Crystal, Case, Method, Remark, "Core-level Cu 2p3/2 binding energy (from the Fermi level, calibrated to one measured line) [eV]", Core-level Cu 2p3/2 binding-energy shift (relative to the substrate's own line) [eV]
clean Cu(111), "surface Cu atom (bonded to 9 Cu, and to Cl of the adsorbate; 0.1 Å above the adsorbate-free surface's top heavy atom; one of 2 alike) beside intact adsorbed SbCl3, coverage 1.14 per nm²", RPBE ΔSCF on r²SCAN+rVV10 geometries, "its lab check passed, but had no case like this; at best metastable, as a reacted form is lower", 932.64, -0.17